formula & space group & case & method & remark & result \\
\hline
Mg₂InBi & Pmmn & (100) surface plane, film 10.6 angstroms in thickness & r2SCAN+D4+SOC & doubtful: the cells may differ in a second way, such as a distortion that only some of them made, so their differences needn't come from the stated change & specific surface energy 0.35 J m-2 \\
TiZr₂TaSe₈ & C2/m & - & rVV10 & - & density of states N(E) averaged over approximately EF ± 0.4 eV 0.406 states/eV per atom \\
NbW2MoS8 & Imm2 & Sb substituting for W, 1 in 4 & rVV10 & - & substitutional energy 4.68 eV \\
TiMo2 & I4/mmm & - & DFT (PBEsol) & - & mean atomic volume 15.3 Å³ per atom \\
Ca₃Ag₂Zn & Cmmm & (100) surface plane, film 10.2 angstroms in thickness & HSE06 hybrid DFT & doubtful: it includes the strain energy of another functional's geometry & specific surface energy 0.57 J m-2 \\
NiAs-type CuSn & - & Re replacing Sn, 1/16 substitution & LAK & doubtful: it includes the strain energy of another functional's geometry & substitutional energy 3.40 eV \\
Ca₂PdAu & P2₁/m & - & SevenNet-0 (machine-learned potential) & - & ΔHf -0.78 eV per atom \\
Ge7S2SeTe4 & Cm & - & BEEF-vdW & - & computed widest band gap in the vicinity of the Fermi level 0.253 eV; computed electronic gap between occupied and empty levels 0.253 eV \\
UOSe & P4/nmm & (100) surface plane, film 7.6 angstroms in thickness & DFT (PBEsol) & - & average nearest-neighbor distance 2.395 Å; film thickness measured between the outermost atomic centers 6.608 Å; shortest nearest-neighbor distance 2.083 Å \\
VOF & P41212 & (001) surface, 6.1 Å film & r2SCAN+D3(BJ)-ATM & - & specific surface energy 1.56 J m-2 \\
rutile TiO2 & P42/mnm & Ir substituting for Ti, 1 in 8 & HSE06 hybrid DFT & - & computed electronic gap between occupied and empty levels 1.277 eV; net spin magnetic moment per cell 1 μ_B; maximum atom-resolved spin moment 0.558 μ_B \\
CaZn₂GaAl & I4̄m2 & - & HISS & - & density of states N(E) averaged over approximately EF ± 0.4 eV 0.285 states/eV per atom \\